First-principles data

crystal & symmetry & system & method & remark & result \\
\hline
monoclinic HfO2 & P21/c & F on O's site next to Lu on Hf's site, on the O site with 3 Hf neighbours at a mean 2.08 Å, net spin 0 μB at charge 0 and 1 μB at charge -1 & DD-r2SCAN & depends on the cell's size; the host also self-traps holes; such values missed their lab check & photoluminescence linewidth at 0 K for recombination of a valence-band hole with the defect in charge state -1 0.56 eV \\
AlN & - & Sc(Al)-H(i), spin magnetic moments of 0 and 1 μB in charge states +1 and 0, respectively, metastable in charge state 0 & HSE06 & one charge is never the lowest (negative U); such values missed their lab check & photoluminescence linewidth at 0 K for recombination of a valence-band hole with the defect in charge state 0 0.63 eV \\
diamond (C) & - & C(i)-H(i), μ_tot(q = +1) = 0 μB, μ_tot(q = 0) = 1 μB & HISS & such values missed their lab check & FWHM at 0 K of the luminescence from electron capture by a centre of charge +1 0.24 eV; photoluminescence linewidth at 0 K for recombination of a valence-band hole with the defect in charge state 0 0.23 eV \\
4H-SiC & - & Fe(Si), hexagonal Si site, spin moment 3 μB in charge state +1 and 4 μB in charge state 0 & HISS & the spin is unsure; such values missed their lab check & FWHM at 0 K of the luminescence from electron capture by a centre of charge +1 0.38 eV \\
monoclinic ZrO2 & P2_1/c & Mn(Zr), μ_tot(q = 0) = 3 μB, μ_tot(q = -1) = 4 μB & HISS & the host also self-traps holes; such values missed their lab check & photoluminescence linewidth at 0 K for recombination of a valence-band hole with the defect in charge state -1 0.56 eV \\
diamond cubic Si & Fd-3m & C on Si's site next to interstitial Na, net spin 1 μB at charge 0 and 0 μB at charge -1 & HISS & one charge is never the lowest (negative U); the pair isn't bound at some charges; such values missed their lab check & FWHM at 0 K of the luminescence from electron capture by a centre of charge 0 0.11 eV; photoluminescence linewidth at 0 K for recombination of a valence-band hole with the defect in charge state -1 0.12 eV \\
β-Ga2O3 & C2/m & Ir on Ga's site, on the Ga site with 6 O neighbours at a mean 2.00 Å, net spin 2 μB at charge +2 and 1 μB at charge +1 & r2SCAN & such values missed their lab check & FWHM at 0 K of the luminescence from electron capture by a centre of charge +2 0.48 eV \\
β-Si3N4 & P6_3/m & V(Si)-H(i), μ_tot(q = -2) = 1 μB, μ_tot(q = -3) = 0 μB & HSE06 & one charge is never the lowest (negative U); such values missed their lab check & FWHM at 0 K of the luminescence from electron capture by a centre of charge -2 0.61 eV; photoluminescence linewidth at 0 K for recombination of a valence-band hole with the defect in charge state -3 0.47 eV \\